First-principles data

InSb-IV (Cmcm, No. 63), -1.2% uniaxial strain parallel to [001] | PBEsol | N(E) within ~0.4 eV of EF: 0.381 states/eV per atom | strain energy Es: 0.811 meV atom⁻¹ | uniaxial normal stress (compression negative): -0.619 GPa
L12 TiIr3 (Pm-3m, No. 221) | PBEsol | N(E) within ~0.4 eV of EF: 0.716 states/eV per atom
tetragonal TiNb2Ru3 (P4/mmm, No. 123) | BEEF-vdW | N(E) within ~0.4 eV of EF: 0.945 states/eV per atom
TaRhAuMn (I-4m2) | LDA | N(E) within ~0.4 eV of EF: 0.721 states/eV per atom | highest spin moment of any atom: 2.547 μ_B
monoclinic CuGe2Sb3 (Cm, No. 8) | r2SCAN+SOC | N(E) within ~0.4 eV of EF: 0.163 states/eV per atom
CoGe (Pnma) | PBEsol | N(E) within ~0.4 eV of EF: 0.826 states/eV per atom | maximum zone-centre phonon frequency ω_max of the modelled cell: 305.4 cm^-1
orthorhombic La3CuNi (Cmcm, No. 63) | rev-vdW-DF2 | N(E) within ~0.4 eV of EF: 1.195 states/eV per atom
monoclinic CuPb2As3 (Cc, No. 9), biaxial ε∥ = -1.5%, (010) plane | PBEsol | N(E) within ~0.4 eV of EF: 0.260 states/eV per atom | strain energy Es: 3.535 meV atom⁻¹ | avg. in-plane stress (+ = tension): -1.404 GPa